Computed values

A dilute Sn dopant in BPt (R-3m) was studied in r2SCAN meta-GGA, where its heat of solution of Sn on B's site equals 2.21 eV, its heat of solution of Sn on B's site at saturation equals 2.99 eV, its change of volume by one atom of Sn on B's site equals 15.7 Å³ and its binding energy of Sn on B's site with a vacancy equals 0.76 eV.